First-principles data

La2IrGe2 (I41/amd)
functional: r2SCAN meta-GGA
net spin moment: 0.00 Bohr magnetons per atom

CuReN2 (P63/mmc)
functional: the RPA on the volume (on r²SCAN's orbitals)
equilibrium volume V_0 within the random phase approximation (RPA): 10.70 A^3/atom

La8Ti5ReO24 (R-3)
functional: r²SCAN+U
atomic volume: 12.4 A^3/atom

Rb2NiSe3 (P21/m)
functional: r2SCAN meta-GGA
computed energy band gap: 0.63 eV